BN (F-43m), F on N's site, neutral
functional: r²SCAN
F displacement from the ideal lattice site: 0.21 Å

c-silicon, F_{Si}, neutral charge state, 1 unpaired electron, off-site F, resembling a vacancy–interstitial pair
functional: r²SCAN
remark: rough, as its spin state depends on the k-points
F displacement from the ideal lattice site: 1.04 Å